{"compound": "substitutional Sb atom in the top layer of Cu(111)", "method": "rev-vdW-DF2", "remark": "this method missed its lab check on pure metals", "substitution energy of Sb for Cu (Sb referenced to gas-phase SbH3 minus 3/2 H2, Cu to solid Cu) [eV]": -2.42, "impurity segregation energy, E(this site) − E(same site type 4.1 Å deep) [eV]": -1.69}
{"compound": "Al in place of one Si atom 0.6 Å below the Si-terminated hexagonal MoSi2(10-11) surface", "method": "BEEF-vdW on rescaled rev-vdW-DF2 geometries", "remark": "the same calculation in rev-vdW-DF2 missed its lab check on pure metals", "substitution energy E_sub (Al on the Si site, elemental solid reference states) [eV]": -0.04, "impurity segregation energy, E(this site) − E(same site type 4.5 Å deep) [eV]": -0.12}